Simulation summary

When parallel (P) GaSe-type AlS on PtS2, stacked AbC AbbA from bottom to top (anion positions in capital letters, lowest plane first, strained to remove the lattice mismatch) is calculated with rev-vdW-DF2 (remark: not checked against measurements), the spacing of the atomic planes bounding the van der Waals gap is 2.980 Å, the dipole potential step (upper vacuum relative to lower vacuum) is 275.9 mV, the interlayer shear mode of rigid layers is 21.7 cm^-1 and the interlayer breathing mode of rigid layers is 33.6 cm^-1.

We ran DFT-r2SCAN on an O atom (bonded to 3 Ga at 1.87 to 2.04 Å) in amorphous Ga-Zn oxide (Ga:Zn = 5:1) (defect-free, quenched sample 5) (remark: such values missed their lab check; a learned potential made the glass) and found that its oxygen-17 quadrupolar coupling C_Q is 4.73 MHz and its electric field gradient asymmetry parameter is 0.44.

When the reaction Ti(N(CH3)2)2Cl2* → Ti(CH3NCH2)(N(CH3)2)Cl2* + H* on Al-terminated γ-TiAl(110) precovered with 3.7 CH3CH(CH2)CH3 per nm² (cell cross-section 1.37 nm^2) is calculated with RPBE//rev-vdW-DF2 (remark: the surface itself rearranges; the barrier may be too high, as the path starts above the reactants' lowest state; the layer rearranges into a higher form than its reference, and a lower one may exist; may include a further rebuilding of the surface; the reactant is unbound in this method, so this means little), the activation energy (Ea) relative to the adsorbed reactant state is 3.34 eV.

We ran r2SCAN+rVV10 on a gain peak (mostly the antisymmetric C-H stretch of CH2 bonded to C and Si) in the infrared difference spectrum (after less before, reacting groups only, field normal to the surface, 20 cm-1 line width) of the step Si-H* + Si(nPr)Cl3 → Si-Si(nPr)Cl2* + HCl on (2×1)-reconstructed Si(100) surface with each dimer atom capped by a single H (supercell cross-section 1.2 nm²) (remark: not checked against measurements; the product may have lower forms) and found that its per-cell gain in infrared absorption intensity, given as that of one equally tall line is 1.9 km/mol.

When a single Ag adatom at a square-microfacet (A-type) step on the Ru(0001) surface is calculated with DFT-PBEsol (remark: the same calculation in r2SCAN+rVV10 missed its lab check on barriers), the terrace hopping barrier, upper terrace is 0.080 eV, the energy barrier for hops parallel to the step, at its lower edge is 0.325 eV, the step-edge crossing barrier for a downward hop, referenced to the adatom at the upper edge is 0.406 eV and the EES (hopping), descent saddle relative to terrace saddle is 0.348 eV.

When (Be, Ge)-codoped AlN in the rocksalt structure (16.7% and 16.7% of cation sites, respectively) (σ = 0, single SQS configuration, Al32Be8Ge8N48) is calculated with DFT (LDA) (remark: the same calculation in r2SCAN+rVV10 missed its lab check), the total energy relative to the wurtzite structure is 395.1 meV per formula unit.

We ran DFT-HSE06 on Ge-site Co in rutile germanium oxide (No. 136) (charge 0, spin 1/2, about D2h symmetry, nucleus: Co with 6 O at 1.87 Å, part of the defect and with the most spin) and found that its atomic spin population (Voronoi partitioning) is 1.005 electrons, its spin-up minus spin-down s occupation in the atom's PAW sphere is 0.005 electrons, its atomic p spin population ρp (PAW sphere) is 0.013 electrons and its d-orbital spin population in the atom's PAW sphere is 0.981 electrons.

We ran r2SCAN+rVV10 on a loss peak (mostly the O-H stretch of OH bonded to Hf) in the infrared difference spectrum (after less before, reacting groups only, field normal to the surface, 20 cm-1 line width) of the step O-H* + SiH3(NSi2H6) → O-SiH3* + disilazane on hydroxylated m-HfO2(-111) surface (OH coverage: 2.3 nm⁻² terminal, 2.3 nm⁻² bridging) (supercell cross-section 1.3 nm²) (remark: not checked against measurements; the product may have lower forms) and found that its decrease in IR intensity per cell (single-line equivalent, matched by peak height) is 13 km/mol.